We ran r2SCAN meta-GGA on A15 PtTi3 and found that its 1D u_rms(Ti) at 298 K is 0.076 Å and its 1D u_rms(Pt) at 298 K is 0.064 Å.
When monoclinic O6SbScSr2 is calculated with r2SCAN meta-GGA, the 1D u_rms(Sr) at 298 K is 0.083 Å, the 1D u_rms(Sc) at 298 K is 0.060 Å, the 1D u_rms(Sb) at 298 K is 0.050 Å and the 1D u_rms(O) at 298 K is 0.088 Å.
When orthorhombic FeO3Y [Pnma, no. 62] is calculated with r2SCAN+U, the 1D u_rms(Y) at 298 K is 0.069 Å, the 1D u_rms(Fe) at 298 K is 0.062 Å and the 1D u_rms(O) at 298 K is 0.075 Å.
We ran r2SCAN meta-GGA on TiTa(PO4)3 [R3c] and found that its 1D u_rms(Ti) at 298 K is 0.069 Å, its 1D u_rms(Ta) at 298 K is 0.063 Å, its 1D u_rms(P) at 298 K is 0.073 Å and its 1D u_rms(O) at 298 K is 0.120 Å.